DFT results

CrFeMgO4 (Imma, No. 74) / r2SCAN / largest atomic moment: 3.92 μB / magnetisation: 0.32 T / lead of parallel spins over the best other order: -63 meV per magnetic atom
sulvanite-type Cu3TaS4 (P-43m) / r²SCAN with independent particles and HSE06's gap, where absorption reaches 1 per μm (remark: by direct transitions alone, 0.55 eV above the indirect gap) / photon energy at which absorption reaches 1 per μm: 3.53 eV
Sc2Mn3Fe (Cmcm) / r²SCAN+DMFT at 600 K with a fixed double counting, paramagnetic, from the conductivity under 0.5 eV / plasma energy of the conductivity under 0.5 eV by DMFT: 4.09 eV
Rb2S7Sb4 (P21/c, No. 14) / r²SCAN+rVV10 / lowest optical vibration at Γ: -25 cm⁻¹ / highest vibration at Γ, with the longitudinal shift: 350 cm⁻¹
matsubaraite (O22Si4Sr4Ti5) (C2/m, No. 12) / G0W0 from r²SCAN (with r²SCAN's spin-orbit coupling added) / calculated least direct gap by G0W0 with spin-orbit coupling: 4.51 eV / calculated excess of the least direct gap over the band gap by G0W0 with spin-orbit coupling: 0.01 eV
Mo2Nb2Ta (I4/mmm, No. 139) / r2SCAN / shear modulus: 64 GPa / Young's modulus: 174 GPa
BiTaO4 (Pnna) / DD-r²SCANH with spin-orbit coupling / excess of the least direct gap over the band gap by DD-r2SCANH: 0.00 eV
Bi2OSc4 (I4/mmm, No. 139) / r2SCAN / volume: 21.1 Å³/atom
CaZrSi2O7 (C2), (20-1) surface / r²SCAN+rVV10 (remark: may be polar) / surface energy: 1.97 J/m2
LiGeTe2 (P-1) / TASK / calculated excess of the least direct gap over the band gap in TASK: 0.16 eV
MgS (F-43m, No. 216), temperature: 300, mass of: S, mass: 79.0 / Boltzmann equation in r²SCAN+rVV10, with S's mass set to 79 / mean lattice thermal conductivity at 300 K by the Boltzmann equation in r2SCAN, with one element's mass changed: 36.18 W/(m K) / lattice thermal conductivity in its best direction at 300 K by the Boltzmann equation in r2SCAN, with one element's mass changed: 36.18 W/(m K) / lattice thermal conductivity in its worst direction at 300 K by the Boltzmann equation in r2SCAN, with one element's mass changed: 36.18 W/(m K) / ratio of the best direction's lattice thermal conductivity to the worst's at 300 K by the Boltzmann equation in r2SCAN, with one element's mass changed: 1.00 / mean lattice thermal conductivity with one isotope of each element at 300 K by the Boltzmann equation in r2SCAN, with one element's mass changed: 38.34 W/(m K) / mean width of the phonons, as a share of their frequency, at 300 K by the Boltzmann equation in r2SCAN, with one element's mass changed: 0.68 %
(001) Al4Y3 surface (Immm, No. 71) / r2SCAN / work function: 2.49 eV